DFT results

r²SCAN+rVV10 with HSE06 band edges predicts that As on the Se site in La<sub>10</sub>Se<sub>19</sub> in P4<sub>2</sub>/n (Wyckoff position 8g (0.07, 0.61, 0.75), chemical potential limit giving the lowest defect formation energy) (remark: further charges may be stable) has a formation energy at the VBM for charge state +1 of 0.07 eV and a formation energy at the VBM for charge state -1 of 0.67 eV.
r²SCAN with HSE06 band edges predicts that a Zn-on-S antisite defect in Be<sub>2</sub>ZnS<sub>3</sub> in Fdd2 (Wyckoff site 16b, x = 0.02, y = 0.08, z = 0.62, growth conditions minimizing the defect formation energy) has a formation energy at the VBM for charge state +2 of -0.45 eV, a formation energy at the VBM for charge state +1 of 1.52 eV, a formation energy at the VBM for charge state 0 of 4.03 eV, a formation energy at the VBM for charge state -1 of 7.26 eV, a formation energy at the VBM for charge state -2 of 11.57 eV and a formation energy at the VBM for charge state -3 of 15.76 eV.
r²SCAN+rVV10 with HSE06 band edges gives Al on the Ge site in MgGeSb<sub>2</sub> in I-42d (growth conditions giving the lowest defect formation energy) a formation energy at the VBM for charge state 0 of 0.40 eV and a formation energy at the VBM for charge state -1 of 0.42 eV.
r²SCAN with HSE06 band edges gives interstitial H in cubic Sc2O3 in Ia-3 (in the growth that favours it most) a formation energy at the VBM for charge state +1 of -1.86 eV and a formation energy at the VBM for charge state -1 of 5.40 eV.